Calculated properties

With B3LYP-D4/C-PCM, we obtain for the fifth transition state in the aqueous cleavage of the Ti-O bond of Ti(OSiH3)2(OH)-OSiH3 (a cluster model of a silicate of Ti) by H2O2 (keeping its O-O bond) (3 further explicit waters, etchant at 1 mol/L, a path on which the metal first binds the new group; at this point: Ti-O breaks) a Ti–O_LG distance (LG: leaving group) of 2.711 angstrom and an imaginary-mode frequency ν$_{i}$ (magnitude) of 52 cm⁻¹.

Calculations on third intermediate, H$_{3}$PO$_{4}$(aq) cleavage of Ti-O in Ti(OH)F$_{2}$-OTi(OH)$_{3}$ (cluster model of TiO$_{2}$) (3 further explicit waters, etchant at 1 mol/L, a path on which the metal first binds the new group; at this point: with the bond whole and a new group other than water on the metal) with B3LYP-D4/C-PCM yield a Ti–O_LG distance (LG: leaving group) of 2.064 angstrom.

With ωB97X-D3(BJ), we obtain for the protolytic elimination of HI from Ti(OH)$_{2}$I$_{2}$ + H$_{2}$O to form Ti(OH)$_{3}$I in the gas phase a Ti-O bond length in the first product (bond formed by the reaction) of 1.78 angstrom, a MBO(Ti–O) for the new bond in the first product of 1.12, a q$_{Hirshfeld}$(Ti) in product 1 of 0.58 e, a length of the new hydrogen–iodine bond in the second reaction product of 1.61 angstrom and a MBO of the newly formed H–I bond in product 2 of 0.99.